DFT results

PdAl (P213), native Al interstitial (Al_i)
functional: r2SCAN + transition-state theory with r2SCAN vibrations
remark: this method missed its lab check on diffusion in compounds; its lowest form is Al on Pd's site plus Pd interstitial; the barrier is too low for transition-state theory
log10 of the defect's own diffusion coefficient in cm²/s at 300 °C: -4.6

antipolar orthorhombic (Pbca) ZrO2 with Co on 3.12% of the cation sites and compensating vacancies on 1.56% of the O sites, stress-free, one quasi-random Zr31CoO63 cell
functional: r2SCAN+rVV10
effective coordination number of Co: 5.9
mean bond length of Co: 2.140 Å
effective coordination number of Zr: 6.8
mean bond length of Zr: 2.145 Å
effective coordination number of O: 3.4
mean bond length of O: 2.144 Å